[r²SCAN] near-interface Si DB (back bonds to 2 Si + 1 O) in HfO₂/SiO₂/Si(001) model 2, 0.5 Å into the Si from interface 4, the lower (001) face of Si against SiO2, total charge 0, reaction: Si• + H2 → Si-H + H (remark: one path at one site in one model; the same calculation in HSE06 missed its lab check): reaction energy for infinitely separated reactants and products = 1.01 eV